{"formula": "monoclinic CdHg6Te7", "sg": "Cm", "case": "neutral Te monovacancy (VTe) (site 7 of 7), 42-atom supercell", "xc": "hybrid DFT (HSE06)", "computed HOMO-LUMO gap [eV]": 0.128}
{"formula": "orthorhombic copper germanium selenide", "sg": "Imm2", "xc": "r²SCAN+rVV10", "mean density of states in a window of roughly ±0.4 eV centred on EF [states/eV per atom]": 0.170}